{"compound": "PtCdGa₄Bi₄", "space_group": "C222", "system": "at p = 4.5 GPa", "method": "PBEsol", "volume [Å³/atom]": 23.1}
{"compound": "CsBaSb₄", "space_group": "Pm", "method": "PBE+D3", "remark": "doubtful: it includes the strain energy of another functional's geometry", "formation energy [eV/atom]": -0.52}
{"compound": "Ni₂Cu₂Al", "space_group": "I4/mmm", "method": "SevenNet-l3i5 (machine-learned potential)", "remark": "doubtful: it relaxed to a cell whose proportions differ from the given one's by over 8%; without LO-TO splitting", "highest zone-center phonon frequency [cm-1]": 318}
{"compound": "CdSn₂O₅", "space_group": "Cmcm", "method": "MACE-MPA-0 (machine-learned potential)", "volume [Å³/atom]": 14.6}